rhombohedral Mg2SeS [No. 160]; Boltzmann equation in r2SCAN+rVV10; fraction of the phonon thermal conductivity carried by interband tunneling at 300 K (r2SCAN BTE) 0.00 %; max/min LTC anisotropy at 300 K (DFT-r2SCAN + BTE) 1.49; κ_lat along the lowest-conductivity axis (T = 300 K, BTE, r²SCAN) 14.43 W m⁻¹ K⁻¹; average phonon broadening relative to mode frequency at 300 K from the BTE with the r2SCAN functional 0.70 %; average lattice thermal conductivity at 300 K (r2SCAN+rVV10) 19.1 W m⁻¹ K⁻¹
chalcopyrite AgGaS2 [No. 122]; Boltzmann equation in r2SCAN+rVV10; fraction of the phonon thermal conductivity carried by interband tunneling at 300 K (r2SCAN BTE) 13.48 %; max/min LTC anisotropy at 300 K (DFT-r2SCAN + BTE) 1.13; κ_lat along the lowest-conductivity axis (T = 300 K, BTE, r²SCAN) 0.86 W m⁻¹ K⁻¹; average phonon broadening relative to mode frequency at 300 K from the BTE with the r2SCAN functional 3.52 %; isotropic average of the lattice thermal conductivity tensor at 300 K (Boltzmann transport, r2SCAN meta-GGA) 0.94 W m⁻¹ K⁻¹ [experimental value: thermal conductivity 0.015 W/(cm K), or 1.5 W/(m K) (chalcopyrite)]
rhombohedral LuBiO3 [No. 161]; Boltzmann equation in r2SCAN; fraction of the phonon thermal conductivity carried by interband tunneling at 300 K (r2SCAN BTE) 10.50 %; max/min LTC anisotropy at 300 K (DFT-r2SCAN + BTE) 1.02; lowest directional κL at 300 K (r2SCAN) 3.51 W m⁻¹ K⁻¹; average phonon broadening relative to mode frequency at 300 K from the BTE with the r2SCAN functional 4.12 %; isotropic average of the lattice thermal conductivity tensor at 300 K (Boltzmann transport, r2SCAN meta-GGA) 3.53 W m⁻¹ K⁻¹
orthorhombic ZnAlON [No. 26]; Boltzmann equation in r2SCAN; fraction of the phonon thermal conductivity carried by interband tunneling at 300 K (r2SCAN BTE) 0.65 %; max/min LTC anisotropy at 300 K (DFT-r2SCAN + BTE) 1.30; lowest directional κL at 300 K (r2SCAN) 22.2 W m⁻¹ K⁻¹; average phonon broadening relative to mode frequency at 300 K from the BTE with the r2SCAN functional 1.04 %; isotropic average of the lattice thermal conductivity tensor at 300 K (Boltzmann transport, r2SCAN meta-GGA) 25.65 W m⁻¹ K⁻¹
CuCoO2 delafossite; Boltzmann equation in r2SCAN; fraction of the phonon thermal conductivity carried by interband tunneling at 300 K (r2SCAN BTE) 0.09 %; max/min LTC anisotropy at 300 K (DFT-r2SCAN + BTE) 1.02; lowest directional κL at 300 K (r2SCAN) 108 W m⁻¹ K⁻¹; average phonon broadening relative to mode frequency at 300 K from the BTE with the r2SCAN functional 1.25 %; isotropic average of the lattice thermal conductivity tensor at 300 K (Boltzmann transport, r2SCAN meta-GGA) 108.68 W m⁻¹ K⁻¹
monoclinic Sc2Ti2O7 [No. 12]; Boltzmann equation in r2SCAN; fraction of the phonon thermal conductivity carried by interband tunneling at 300 K (r2SCAN BTE) 8.00 %; max/min LTC anisotropy at 300 K (DFT-r2SCAN + BTE) 1.21; κ_lat along the lowest-conductivity axis (T = 300 K, BTE, r²SCAN) 6.42 W m⁻¹ K⁻¹; average phonon broadening relative to mode frequency at 300 K from the BTE with the r2SCAN functional 2.90 %; lattice thermal conductivity (κxx + κyy + κzz)/3 at 300 K in r2SCAN 6.93 W m⁻¹ K⁻¹
zircon-type ScPO4; Boltzmann equation in r2SCAN; fraction of the phonon thermal conductivity carried by interband tunneling at 300 K (r2SCAN BTE) 3.85 %; max/min LTC anisotropy at 300 K (DFT-r2SCAN + BTE) 1.54; κ_lat along the lowest-conductivity axis (T = 300 K, BTE, r²SCAN) 14.24 W m⁻¹ K⁻¹; average phonon broadening relative to mode frequency at 300 K from the BTE with the r2SCAN functional 1.10 %; isotropic average of the lattice thermal conductivity tensor at 300 K (Boltzmann transport, r2SCAN meta-GGA) 16.78 W m⁻¹ K⁻¹; average lattice thermal conductivity at 300 K for a grain size of 20 nm (r2SCAN) 7.52 W m⁻¹ K⁻¹
MgZnS2 [P-4m2]; Boltzmann equation in r2SCAN; fraction of the phonon thermal conductivity carried by interband tunneling at 300 K (r2SCAN BTE) 0.51 %; max/min LTC anisotropy at 300 K (DFT-r2SCAN + BTE) 1.26; κ_lat along the lowest-conductivity axis (T = 300 K, BTE, r²SCAN) 15.10 W m⁻¹ K⁻¹; average frequency-normalised phonon broadening at 300 K at the r2SCAN level 1.0 %; isotropic average of the lattice thermal conductivity tensor at 300 K (Boltzmann transport, r2SCAN meta-GGA) 17.67 W m⁻¹ K⁻¹